Calculated properties

La<sub>2</sub>Si<sub>2</sub>O<sub>7</sub> in the amorphous state, one Kr atom, most stable site in a single supercell, center 1.35 Å from the nearest unperturbed host atom, shortest guest–host distance d(Kr–O) = 3.02 Å, static; r2SCAN+rVV10 (remark: a learned potential made the glass; bonds of the glass change; counted from a lower form of the glass); guest harm. vib. freq. (highest, glass fixed): 120 cm⁻¹; 2nd highest harmonic frequency of the guest (host atoms fixed): 100 cm⁻¹; 3rd highest harmonic frequency from the guest-only partial Hessian: 60 cm⁻¹